Simulation summary

r2SCAN+rVV10 run on amorphous Si3N4 slab terminated by NH2 (4.3 nm⁻²) and NH (4.3 nm⁻²), surface N atom (bonded to 2 H and Si, and to Hf of the adsorbate; level with the adsorbate-free surface's top heavy atom) beside intact adsorbed HfI4, 0.86 nm⁻² coverage (remark: one small patch, and a learned potential made the glass; the surface is metastable, as it has a lower form; at best metastable, as a reacted form is lower) finished: d(N–H) = 1.02 Å, d(N–Si) = 1.77 Å, r(N_surf–Hf_ads) = 2.34 Å
r2SCAN+rVV10 run on α-cristobalite SiO2(101) with 4.9 single silanols per nm², N atom (in H2HfI2N; bonded to 2 H and Hf; accepting an H bond from O) of the adsorbed product of the step O-HfI3* + NH3 → O-HfI2(NH2)* + HI (earlier: HfI4 binds at O-H and loses I as HI), coverage 0.61 per nm² (remark: the product may have lower forms) finished: d(N–H) = 1.01 Å, d(N–Hf) = 2.04 Å, H···A hydrogen-bond length (accepted from O) = 1.82 Å, z coordinate relative to the highest non-hydrogen atom of the slab without adsorbate = 1.4 Å